DFT results

compound; space group; case; method; remark; relaxation energy in charge state -1, from the equilibrium geometry of charge state -2 [eV]; S (q = -1, from the q = -2 geometry); effective vibrational energy ħΩ of the charge -1 state along the -1/-2 configuration coordinate [meV]; relaxation energy in charge state -2, from the equilibrium geometry of charge state -1 [eV]; S (q = -2, from the q = -1 geometry); effective vibrational energy ħΩ of the charge -2 state along the -1/-2 configuration coordinate [meV]
monoclinic HfO2; P21/c; interstitial Ti, net spin 1 μB at charge -1 and 0 μB at charge -2; HISS; such values missed their lab check; 0.77; 24; 24; 0.73; 23; 23